First-principles data

formula & case & method & remark & ω$_{harm}$ (intensity-weighted mean) [1/cm] \\
\hline
silylated α-cristobalite SiO$_{2}$(101) (OSiMe3 coverage 2.4 nm⁻², OH coverage 2.4 nm⁻²) & band of the antisymmetric deformation of CH3 bonded to Si (10 modes per cell) at the reacting site after the step O-H* + SiMe3(NMe2) → O-SiMe3* + HNMe2, slab model with a cell area of 1.6 nm² & rev-vdW-DF2 & such values missed their lab check in r2SCAN+rVV10; one of several forms of this termination; the product may have lower forms & 1405 \\